DFT results

At the PBEsol level, TiMoZnAl (Pmmm) shows a VRH Poisson's ratio of 0.281, an aggregate compressional wave velocity V_P of 6.289 km s⁻¹, a polycrystalline transverse sound velocity of 3.469 km s⁻¹ and a Debye temperature from elastic constants of 469.8 K.
According to PBEsol+DMFT, Al₂Nb (Cmmm, No. 65) has a largest persistent d-electron local moment in the paramagnet of 0.103 μB, a largest instantaneous d-shell magnetic moment of 1.720 μB and a quasiparticle mass renormalization of 1.095.